DFT results

Crystal	Case	Theory	Result
SiH3OH adsorbed on Ru/Si-terminated CsCl-type RuSi(110)	-	rev-vdW-DF2	d(Si_ads–Ru_surf), shortest 2.46 Å; d(H_ads–Ru_surf), shortest 1.67 Å; d_O–H of the adsorbed species 0.97 Å; d_O–Si of the adsorbed species 1.65 Å; largest Si-H bond length inside the adsorbate 1.84 Å
SiH4 adsorbed on bare Ru(10-10)	coverage 1.09 per nm², reacted: split into SiH (on Ru) and 3 × H (on Ru), 3 Si-H bonds opened	rev-vdW-DF2	length of the shortest adsorbate-to-surface Si-Ru bond 2.43 Å